Bi3SbTe6 (P21/m) / r2SCAN+rVV10 / mass density 7.07 g/cc / formation energy with respect to competing phases 43 meV/atom / cohesive energy (E_coh) 2.74 eV per atom
Zr9C4O2 (C2/m) / r2SCAN meta-GGA / mass density 6.54 g/cc / cohesive energy (E_coh) 7.15 eV per atom / total density of states (TDOS) at EF 0.411 per eV per atom